DFT results

Within MACE-MPA-0 (machine-learned potential), C on the Se site (C(Se)) in HfSiSe (space group P4/nmm) (biaxial ε_∥ = -1% on (001), doping level 1/16) is found to have a substitution energy of 3.1 eV.
Vanadium on the Mo site (site 1 of 3) in MoSTe (space group Cm) (on 1 of 9 sublattice sites) was studied in DFT-LDA, where its substitution energy equals -0.1 eV.
Zn on the Co site (Zn(Co)) in Co2Cu (space group P-3m1) (on 1 of 18 sublattice sites) was studied in GGA-PBEsol, where its substitution energy equals 0.0 eV.
Within PET-OMat-S (machine-learned potential), In on the Pd site (In(Pd)) (site 1 of 2) in NaPd3 (space group I4/mmm) (on 1 of 24 sublattice sites) is found to have a substitution energy of -1.4 eV.
Ge substituting for As (site 1 of 2) in Ga5PAs4 (space group Cm) (1 in 12) was studied in r²SCAN (remark: doubtful), where its substitution energy equals 1.4 eV.
In on the Ga site (In(Ga)) (site 1 of 2) in defect chalcopyrite ZnGa2Te4 (space group I-4) (on 1 of 10 sublattice sites) was studied in GGA-PBE (remark: doubtful), where its substitution energy equals 0.1 eV.
Within PET-OMAD-S (machine-learned potential), W substituting for Nb in TaNbO5 (space group P2/m) (1 in 4) is found to have a substitution energy of 1.8 eV.
Within PBE+D3(BJ), Cl on the Se site (Cl(Se)) in WSSe (space group P-3m1) (on 1 of 8 sublattice sites) is found to have a substitution energy of 1.0 eV.
Te on the Se site (Te(Se)) in hexagonal CdSe (on 1 of 18 sublattice sites) was studied in r²SCAN (remark: doubtful: it includes the strain energy of another functional's geometry), where its substitution energy equals 0.5 eV.
Within PET-OMat-S+D3(BJ) (machine-learned potential), Ti on the Sb site (Ti(Sb)) in a sheet of Bi4Sb2Te9 (on 1 of 4 sublattice sites) is found to have a substitution energy of -1.1 eV.
Within AM05, Sb on the Ge site (Sb(Ge)) (site 3 of 5) in SiGe5N8 (space group Pm) (on 1 of 10 sublattice sites) (remark: doubtful: it includes the strain energy of another functional's geometry) is found to have a substitution energy of 3.7 eV.
Cu substituting for Li (site 2 of 6) in Li3Mg2 (space group P3m1) (1 in 24) was studied in GGA-PBEsol, where its substitution energy equals 0.5 eV.
Ga on the Zn site (Ga(Zn)) (site 2 of 2) in MgZn2O3 (space group P63mc) (on 1 of 12 sublattice sites) was studied in GGA-PBE, where its substitution energy equals 0.0 eV.
Al on the Si site (Al(Si)) in willemite-II Si3N4 (on 1 of 12 sublattice sites) was studied in PET-OMat-S (machine-learned potential), where its substitution energy equals 0.6 eV.
Pb on the Al site (Pb(Al)) (site 1 of 4) in GaAl7N8 (space group Cmmm) (on 1 of 14 sublattice sites) was studied in GGA-PBE (remark: doubtful: it includes the strain energy of another functional's geometry), where its substitution energy equals 8.7 eV.
Within r²SCAN+rVV10, Cs on the Ba site (Cs(Ba)) in BaCaTi2O6 (space group Amm2) (on 1 of 4 sublattice sites) is found to have a substitution energy of 5.9 eV.